Calculated properties

formula, space group, case, functional, remark, result
Ba6CoNi2Ge3, Cm, -, PET-OMat-S (machine-learned potential), -, highest Γ-point phonon frequency of the simulation cell 185.7 cm⁻¹; ΔH_mix relative to Ba2NiGe (R3m) and Ba2CoGe (R3m) 0.209 meV per atom
MgMnPt2, Pmmm, at a pressure of 3 GPa, SevenNet-0 (machine-learned potential), -, highest Γ-point phonon frequency of the simulation cell 277.8 cm⁻¹
Cd4Se3S, Amm2, -, GAM, -, highest Γ-point phonon frequency of the simulation cell 231.7 cm⁻¹; ΔH_mix relative to CdS (P42/mnm) and CdSe (P42/mnm) 7.057 meV per atom
Te2SbAsI2, Pm, -, DFT (LDA), -, highest Γ-point phonon frequency of the simulation cell 200.7 cm⁻¹
GaCuO2, C2/m, -, DFT-PBEsol, doubtful: it relaxed to a cell whose proportions differ from the given one's by over 8%, highest Γ-point phonon frequency of the simulation cell 704.6 cm⁻¹
Cs2RbAgF4, Immm, -, DFT-r2SCAN, -, highest Γ-point phonon frequency of the simulation cell 313.4 cm⁻¹
AgI, Fm-3m, -, r2SCAN+D3(BJ), -, highest Γ-point phonon frequency of the simulation cell 110.6 cm⁻¹
Ag2HfBr5Cl, Cm, -, rVV10, -, highest Γ-point phonon frequency of the simulation cell 269.6 cm⁻¹; ΔH_mix relative to Ag2HfCl6 (P-31m) and Ag2HfBr6 (P-31m) -0.765 meV per atom
LaScSe2O2, Aea2, -, DFT-r2SCAN, -, highest Γ-point phonon frequency of the simulation cell 549.1 cm⁻¹
Be2SeS, Imma, -, DFT (LDA), -, highest Γ-point phonon frequency of the simulation cell 678.1 cm⁻¹; ΔH_mix relative to BeSe (P4/nmm) and BeS (P4/nmm) 0.753 meV per atom
titanium dioxide, C2/m, -, DFT-PBEsol, doubtful: two programs disagree under PBEsol, highest Γ-point phonon frequency of the simulation cell 789.0 cm⁻¹
IrRu3, Imm2, -, SevenNet-0 (machine-learned potential), -, highest Γ-point phonon frequency of the simulation cell 140.6 cm⁻¹; enthalpy of mixing ΔH_mix with respect to pure P63/mmc ruthenium and P63/mmc iridium -33.00 meV per atom
Mg2OS, I-42d, -, HISS, -, highest Γ-point phonon frequency of the simulation cell 504.4 cm⁻¹
TaNb4, P-1, -, MACE-MPA-0 (machine-learned potential), -, highest Γ-point phonon frequency of the simulation cell 197.7 cm⁻¹
In3AlGa3SbAs6, Cm, -, SevenNet-l3i5 (machine-learned potential), -, highest Γ-point phonon frequency of the simulation cell 312.5 cm⁻¹; ΔH_mix relative to In3Ga4SbAs6 (Cm) and In3Al4SbAs6 (Cm) -2.573 meV per atom
Rb3ICl2F6, C2/m, -, DFT-r2SCAN, -, highest Γ-point phonon frequency of the simulation cell 454.1 cm⁻¹; ΔH_mix relative to RbClF2 (R-3m) and RbIF2 (R-3m) 2.295 meV per atom
L12 Pt3Fe, Pm-3m, -, EAM (force field), -, highest Γ-point phonon frequency of the simulation cell 204.2 cm⁻¹
TaNi2Al, Immm, -, MACE-MPA-0 (machine-learned potential), -, highest Γ-point phonon frequency of the simulation cell 290.2 cm⁻¹
Cd2SbAsBr2, Pm, -, r2SCAN+D3(BJ), -, highest Γ-point phonon frequency of the simulation cell 235.7 cm⁻¹
RbCdIrBr5Cl, P1, -, DFT-r2SCAN, -, highest Γ-point phonon frequency of the simulation cell 293.2 cm⁻¹; ΔH_mix relative to RbCdIrCl6 (P312) and RbCdIrBr6 (P312) -0.487 meV per atom
Ge2TeS2Se, Cm, -, r2SCAN+D3(BJ), -, highest Γ-point phonon frequency of the simulation cell 411.2 cm⁻¹; ΔH_mix relative to Ge2S3Se (Cm) and Ge2Te3Se (Cm) 17.87 meV per atom
LuVSe4, I41/a, -, SevenNet-l3i5 (machine-learned potential), -, highest Γ-point phonon frequency of the simulation cell 322.3 cm⁻¹
indium arsenate, Cmmm, -, MACE-MPA-0 (machine-learned potential), -, highest Γ-point phonon frequency of the simulation cell 730.5 cm⁻¹
KBiTeSe, R3m, -, DFT-PBEsol, -, highest Γ-point phonon frequency of the simulation cell 144.4 cm⁻¹
Cs2LiRhBr6, P-3m1, -, DFT-r2SCAN, -, highest Γ-point phonon frequency of the simulation cell 284.9 cm⁻¹
La3Tl3S3TeSe2, Cm, -, DFT-HSE06, -, highest Γ-point phonon frequency of the simulation cell 224.5 cm⁻¹; ΔH_mix relative to LaTlSSe (R3m) and LaTlSTe (R3m) 2.601 meV per atom
ZrPt2S4Se2, Cm, -, rev-vdW-DF2, "doubtful: the cells may differ in a second way, such as a distortion that only some of them made, so their differences needn't come from the stated change", highest Γ-point phonon frequency of the simulation cell 363.9 cm⁻¹
SrLaYF8, C2, -, PET-MAD-S 1.6+D3(BJ) (machine-learned potential), -, highest Γ-point phonon frequency of the simulation cell 441.5 cm⁻¹
Ga3BN4, P-43m, -, DFT (LDA), -, highest Γ-point phonon frequency of the simulation cell 751.6 cm⁻¹
HgBe3S2Se2, Cmm2, -, DFT-r2SCAN, -, highest Γ-point phonon frequency of the simulation cell 539.6 cm⁻¹
cubic zirconia, -, -, MACE-MPA-0 (machine-learned potential), -, highest Γ-point phonon frequency of the simulation cell 644.8 cm⁻¹
GaSc3AlN5, P1, -, DFT-r2SCAN, -, highest Γ-point phonon frequency of the simulation cell 651.5 cm⁻¹; ΔH_mix relative to GaAl4N5 (I-4) and GaSc4N5 (I-4) 35.45 meV per atom